With DFT-r2SCAN, we obtain for a palladium dopant on an aluminum site in ordered Sc$_{0.125}$Al$_{0.875}$N [Cm] (ordered alloy, Wyckoff position 2a, coordinated by 4 N at an average distance of 1.91 Å) a distance from the Pd atom to its nearest neighbour, N (charge -3) of 2.23 Å and a displacement of the Pd atom from the lattice site (charge -3) of 0.42 Å.